Calculated properties

At the rev-vdW-DF2//r2SCAN+rVV10 level, the reaction Si2H6(g) → Si2H5* + H* (dissociative adsorption; Si2H5 goes to the Si rest atom and H to the Si adatom) at an adatom and the nearest rest atom (bare Si and bare Si) on 2×2 adatom structure of clean Si(111) (lateral cell area of 1.54 nm²) (remark: not checked against measurements) shows an adsorption energy before reaction (negative if bound) of -0.38 eV and a reaction energy (from the separated reactants to the product) of -1.89 eV.
According to r2SCAN+rVV10, the reaction O-H* + SiHCl3 → O-SiCl3* + H2 (first ligand exchange) on OH-functionalized amorphous SiO2 (4.1 groups/nm²) (lateral cell size 1.45 nm²) (remark: not checked against measurements; one patch of a glass that a learned potential made) has an adsorption energy before reaction (negative if bound) of -0.63 eV, a reaction energy (from the separated reactants to the separated products) of -1.15 eV, a reaction energy (from the separated reactants to the separated products, at the best site found) of -1.40 eV, a reaction energy (from the separated reactants to the adsorbed products, before desorption) of -1.20 eV and a desorption energy of the gaseous product of 0.05 eV.